Formula, Symmetry, Case, Theory, Result
CdSc2SnO6, R3, -1% uniaxial strain along [0001], PET-OMat-S (machine-learned potential), cell volume per atom 12.7 Å³/atom
Pb2CoTeO6, "R-3, No. 148", uniaxial strain ε = +1.2% along [0001], r2SCAN, net spin moment 0.30 μB/atom
ordered LaNiSn0.5Si0.5N, "P4mm, No. 99", -, PBEsol, incompressibility 130 GPa
PtCu6Pb, "P-6m2, No. 187", -, r2SCAN, E_f 0.04 eV atom⁻¹